Calculated properties

Crystal & Symmetry & Case & Method & Remark & Result \\
\hline
Ba$_2$TiSnO$_6$ & Fm$\bar{3}$m, no. 225 & O-site N (NO), defect formation energy minimized over growth conditions & r2SCAN with HSE06 band edges & - & formation energy with Fermi level at valence band top (charge +1) 1.58 eV; formation energy with Fermi level at valence band top (charge 0) 2.95 eV; formation energy with Fermi level at valence band top (charge -1) 4.76 eV \\
ordered In$_{0.5}$Al$_{0.5}$P & P$\bar{4}$m2, no. 115 & P-site C (CP) & r2SCAN with HSE06 band edges & - & transition level above valence band (0/-1) 0.06 eV; transition level below conduction band (0/-1) 2.21 eV \\
TiSnO$_4$ & I4$_1$md, no. 109 & Ti self-interstitial (Ti$_{i}$) & r2SCAN with HSE06 band edges & further charges may be stable & unpaired electrons (charge +4) 0.00; unpaired electrons (charge +3) 1 \\
β-Si3N4 & P63/m & C on N's site next to a vacancy of N & r2SCAN & - & metastable transition level above valence band (+2/+1) 0.44 eV; metastable transition level above valence band (+1/0) 0.50 eV \\
MoS2 & - & C migration by the interstitial mechanism, bulk 2H, charge 0 & RPA+ on HSE06's orbitals & The program warned of gap_may_close; this method missed its lab check & migration barrier (within the (0 0 1) plane) 2.07 eV \\
Ca$_3$Pd$_4$As$_4$ & Immm, no. 71 & neutral Ca vacancy (VCa), 4j site at (0.5, 0, 0.35), Ca-rich conditions & r2SCAN & - & unrelaxed formation energy 3.78 eV; change of net moment 0.0 μB \\
RbCdCl$_3$ (rubidium cadmium chloride) & Pnma, no. 62 & Cd vacancy (VCd) & r2SCAN+rVV10 with HSE06 band edges & - & transition level above valence band (+2/+1) 0.57 eV; transition level below conduction band (+2/+1) 4.55 eV; transition level above valence band (+1/0) 0.66 eV; transition level below conduction band (+1/0) 4.46 eV; transition level above valence band (-1/-2) 2.79 eV; transition level below conduction band (-1/-2) 2.33 eV \\
Ba2Sc2(B2O5)(BO3)2 & C2/c & Ba vacancy & r2SCAN with HSE06 band edges & further charges may be stable & zero phonon line (electron capture at charge -1) 3.71 eV; relaxation energy (electron capture at charge -1) 1.50 eV; mean phonon energy (electron capture at charge -1) 84 meV; lower bound on the Huang Rhys factor (electron capture at charge -1) 17.9; classical barrier to nonradiative capture (electron capture at charge -1) 0.81 eV; emission peak if radiative (electron capture at charge -1) 2.20 eV \\
In$_2$MoO$_4$(TeO$_3$)$_2$ & P2$_1$/c, no. 14 & antisite Te on the Mo sublattice (TeMo), defect formation energy minimized over growth conditions & r2SCAN+rVV10 with HSE06 band edges & further charges may be stable & formation energy with Fermi level in mid gap 1.36 eV \\
InTa(PO$_4$)$_2$(SO$_4$) & Cc, no. 9 & In self-interstitial (In$_{i}$), defect formation energy minimized over growth conditions & r2SCAN with HSE06 band edges & further charges may be stable & formation energy with Fermi level at valence band top (charge +3) -4.63 eV; formation energy with Fermi level at valence band top (charge +2) -2.91 eV; formation energy with Fermi level at valence band top (charge +1) -1.29 eV \\
Ba4Mo3O10 & I4/mmm & (101) surface, ending in O over Ba, O, Ba and O and, on the other side, ending in Ba over O & r2SCAN & - & mean surface energy 1.23 J/m²; mean tensile surface stress averaged over directions 1.5 N/m \\
Al$_2$O$_3$ (aluminium oxide) & C2/m, no. 12 & W$_{i}$ migration, θ-phase, q = +2, unpaired electrons: 2 & HSE06 & - & migration barrier (along [0 1 0]) 1.16 eV \\